Computed values

At the optB88-vdW//rev-vdW-DF2 level, the reaction H2* → 2 H* on Si-terminated PtSi(011) (axes b < a < c) precovered with 5.1 CH3 per nm² (1.58 nm² cell) (remark: the same calculation in rev-vdW-DF2 missed its lab check on clean surfaces' barriers) shows an activation barrier from the adsorbed reactant of 0.89 eV, a reverse activation barrier from the separately adsorbed products of 0.66 eV, an energy of the transition state relative to the gas-phase reactant of 0.82 eV and an energy of the transition state less that on the clean surface, both relative to the gas of 0.39 eV.
At the rev-vdW-DF2 level, surface IrCl(CO)3 splitting into IrCl(CO)2 and CO, all adsorbed, on Al/Ir-terminated IrAl(110) precovered with 7.8 H per nm² (1.02 nm² cell) (remark: this method missed its lab check on clean surfaces' barriers; a bond is so stretched that an adsorbate may be little more than its pieces; an adsorbed state may be short-lived; the layer rearranges into a higher form than its reference, and a lower one may exist; further bonds break past the saddle) shows an activation barrier from the adsorbed reactant of 0.49 eV.
At the RPBE//rev-vdW-DF2 level, the reaction AlHF2* → AlF2* + H* on Al/Ru-terminated RuAl(110) (remark: the top lies below the separated reactants or products) shows an activation barrier from the adsorbed reactant of 0.09 eV and an energy of the transition state relative to the gas-phase reactant of -2.00 eV.
At the RPBE//rev-vdW-DF2 level, the reaction Ir(cod)(Cp)* → Ir(cod)* + (Cp)* on Ir(111) precovered with 7.4 O per nm² (1.61 nm² cell, cod: 1,5-cyclooctadiene) (remark: DFT didn't follow the whole path; the reactant is unbound in this method, so this means little) shows an activation barrier from the adsorbed reactant of 2.34 eV.